Formula & Space group & Theory & Softest optical mode frequency at q = 0 (negative if unstable) [cm-1] \\
\hline
Ba2CrSbO6 & Fm-3m & HSE & 131.1 \\